| compound | symmetry | case | functional | remark | principal ¹³C hyperfine value (smallest in size) [MHz] | principal ¹³C hyperfine value (middle in size) [MHz] | principal ¹³C hyperfine value (largest in size) [MHz] | core-polarization part of the isotropic ¹³C hyperfine coupling [MHz] |
|---|---|---|---|---|---|---|---|---|
| 4H-CSi | - | Si-on-C antisite defect adjacent to the O interstitial, 4H polytype, charge +1, spin 1/2, on the quasi-cubic site of C, about C1 symmetry, nucleus: C with 4 Si at 1.87 to 1.89 Å, 5.91 Å from the atom with the most spin | hybrid DFT (HSE06) | this charge is never the stable one | 13.8 | 13.8 | 21.3 | -2.22 |
| C | Fd-3m | Fe on C's site, charge +1, spin 1/2, about D2d symmetry, nucleus: C with 4 C at 1.51 to 1.55 Å, 2.56 Å from the atom with the most spin, mean of 8 alike | hybrid DFT (HSE06) | - | 3.57 | 3.74 | 7.77 | -0.25 |